First-principles data

r2SCAN gives Lu2WO6 [P2/c] a bulk modulus of 180 GPa.
r2SCAN predicts that Zn2InAl6As7Te2 [Cmc2_1] has a density of 4.45 g cm⁻³ and a cohesive energy of 3.42 eV/atom.
r2SCAN predicts that the (221) face of Ni2NbSn [Fm-3m] (spin polarization neglected) has an E_surf of 1.65 J/m2.
HSE06 predicts that Ca3(BO3)P [P6_3/mmc] has a computed band gap of 3.30 eV.
r2SCAN predicts that ScV2O4 [R3m] has an average volume per atom of 11.3 Å3/atom.
r2SCAN gives V6Cu7Al [C2/m] an average volume per atom of 12.7 Å3/atom.
HSE06 gives CdIn2SiP4 [I-4] a computed band gap of 1.70 eV.
r2SCAN predicts that Np4CN3 [P4/mmm] has an average volume per atom of 15.4 Å3/atom.
r2SCAN predicts that the (001) face of BaW30Al4Ge2B32 [Cmmm] has an E_surf of 0.86 J/m2.
r2SCAN predicts that potassium aluminum tungstate (KAlW2O8) [P-3m1] has a bulk modulus of 45 GPa.
r2SCAN gives Pd5AlTe2 [I4/mmm] a ΔHf of -0.53 eV/atom.
r2SCAN+rVV10 gives ordered GaSb0.75As0.25 [C2] a ΔHf of -0.25 eV/atom.